| Compound | Space group | System | Functional | Remark | Result |
|---|---|---|---|---|---|
| tetragonal NbRu2RhAl2(110) | P4mm, #99 | 8.6 Å thick film | r2SCAN | - | density of states within about 0.2 eV of the Fermi energy 0.547 states/eV per atom |
| BaCaAs2 | P-6m2 | (11-20) surface, 14.2 Å film | r2SCAN+rVV10 | - | theoretical bandgap energy 0.00 eV |
| orthorhombic Ta3Nb2Mo | Cmmm, #65 | - | PET-OMAD-S (machine-learned potential) | - | isotropic aggregate VS 1.586 km s⁻¹; Debye temperature from elastic constants 207.5 K |
| tetragonal ZrCuGeAs | P4/nmm, #129 | - | HSE06 | - | density of states within about 0.4 eV of the Fermi energy 0.119 states/eV per atom |
| tetragonal Pt5Al | P4/mmm, #123 | - | PBEsol | - | incompressibility 258 GPa |
| Mg3Rh2PdIn3 | P-62m | neutral Mg-on-In antisite, 27-atom cell, from the pure elements | SevenNet-0 (machine-learned potential) | - | energy of formation -0.06 eV |
| monoclinic Sr2CuP2O8(001) | C2/m, #12 | 12.6 Å thick film | HSE06 | not the ground state | surface energy γ 0.38 J/m^2 |
| PdNi5 | P-3m1 | (10-10) surface, 4.4 Å film | MEAM (force field) | - | surface energy γ 1.82 J/m^2 |
| monoclinic MgPb4Se5(100) | C2/m, #12 | 12.2 Å thick film | HISS+SOC | - | VBM depth below vacuum 4.90 eV |
| In2GeSiO7 | Cm | neutral Ge vacancy, 44-atom cell | r2SCAN | - | total magnetic moment per cell 4 μ_B; highest spin moment of any atom 0.958 μ_B |
| orthorhombic Al5PAsSb3(100) | Imm2, #44 | 8.4 Å thick film | SG4 | doubtful: it includes the strain energy of another functional's geometry | surface energy γ 0.65 J/m^2 |
| rhombohedral Zr3Ti4N7 | R-3m, #166 | vanadium incorporated on the Zr sublattice (site 2 of 2), V doping level: 16.7% | PBEsol | - | density of states within about 0.4 eV of the Fermi energy 0.410 states/eV per atom |
| trigonal Ga12Al6O2N13As3 | P3, #143 | well-separated dopants | HSE06 | doubtful: it includes the strain energy of another functional's geometry | defect pairing energy (negative when pairing is favourable) -2.675 eV |
| TiPt3Te8 | P-3m1 | neutral Ti-on-Pt antisite (site 1 of 2), 36-atom cell, from the pure elements | optPBE-vdW | doubtful: it includes the strain energy of another functional's geometry | energy of formation -0.26 eV |
| monoclinic NaAlP2Se6 | C2, #5 | two-dimensional crystal, 2-layer stack | LDA | - | VBM depth below vacuum 6.20 eV |
| tetragonal MgNi2P2 | I4/mmm, #139 | Mn incorporated on the Ni sublattice, 1 of 10 replaced | r2SCAN | - | density of states within about 0.4 eV of the Fermi energy 0.431 states/eV per atom |
| monoclinic Mo4Se3Te5 | Pm, #6 | Al incorporated on the Mo sublattice (site 4 of 4), Al doping level: 25% | r2SCAN+rVV10 | doubtful: the moment doesn't fit the electron count, so bands are partly filled on this k-mesh | theoretical occupied-unoccupied gap 0.000 eV |
| BaCaGe | Pnma | - | HSE06 | - | theoretical maximum bandgap in the neighbourhood of the Fermi energy 0.680 eV; theoretical occupied-unoccupied gap 0.680 eV |
| trigonal Ir2HgO6 | P-31m, #162 | neutral interstitial Ir, 27-site supercell | AM05 | - | density of states within about 0.4 eV of the Fermi energy 0.617 states/eV per atom; total magnetic moment per cell 0.000 μ_B; highest spin moment of any atom 0.000 μ_B |
| cubic HfCoNiIn | F-43m, #216 | - | r2SCAN | - | atomic volume 15.3 Å³/atom |
| MgHg2Zn5S8 | P3m1 | neutral S vacancy (site 8 of 8), 48-atom cell, from the pure elements | r2SCAN | - | energy of formation 4.07 eV |
| tetragonal ZrPd7As2(100) | I4/mmm, #139 | 4.0 Å thick film | r2SCAN | - | workfunction 4.60 eV |
| trigonal SrCoO6At | P312, #149 | - | HSE06 | - | ΔHf -1.19 eV per atom |
| monoclinic ZrS2I2 | C2/m, #12 | two-dimensional crystal, 2-layer stack | MACE-MPA-0+D3(BJ) (machine-learned potential) | - | energy of cleavage 0.26 J/m^2 |
| CsYbS2 | P63/mmc | - | HSE06 | - | density of states within about 0.4 eV of the Fermi energy 0.592 states/eV per atom |
| monoclinic Ba2BiTaO6 | C2/m, #12 | Rb incorporated on the Ba sublattice, 1 of 8 replaced | r2SCAN | - | substitution energy 3.48 eV |
| monoclinic Ta10W(001) | C2/m, #12 | 18.5 Å thick film | r2SCAN+D3(BJ)-ATM | - | workfunction 3.91 eV |
| monoclinic PdAgO2 | C2/m, #12 | neutral missing O atom (3-fold site), 24-atom supercell, referenced to the pure elements | PBEsol | - | energy of formation 2.02 eV |
| rhombohedral double perovskite La2MnNiO6 | - | Mg incorporated on the Ni sublattice, 1 of 4 replaced | PBEsol | - | total magnetic moment per cell 18 μ_B; highest spin moment of any atom 2.647 μ_B |
| Co2FeAl | Fm-3m | Mo substituting for Fe, 1 in 8 | HSE06 | - | density of states within about 0.4 eV of the Fermi energy 0.295 states/eV per atom; spin polarisation in the vicinity of the Fermi level 2.02 %; total magnetic moment per cell 38.01 μ_B; highest spin moment of any atom 3.217 μ_B |
| MnAu5Cu | P4/mmm | - | vdW-DF-cx | - | density of states within about 0.4 eV of the Fermi energy 0.330 states/eV per atom; highest spin moment of any atom 4.191 μ_B |
| orthorhombic FeAl(001) | Imma, #74 | 12.2 Å thick film | HSE06 | - | magnetic moment 1.29 μB/atom |